First-principles data

Q: What does PBEsol give for SnSiO4 (P2) (+3% uniaxial strain along [100])?
A: The length of lattice vector a is 5.911 angstrom, the length of lattice vector b is 5.190 angstrom, the unit cell dimension c is 8.335 angstrom, the volumetric mass density is 4.147 g/cm3, the average nearest-neighbour interatomic distance is 1.721 angstrom and the distance from silicon to the closest atom in its first coordination shell is 1.627 angstrom.

Task: estimate the PET-MAD-S 1.6+D3(BJ) (machine-learned potential) result for Ga2InN3 (Cm, #8).
Answer: volume per atom 12.6 A^3/atom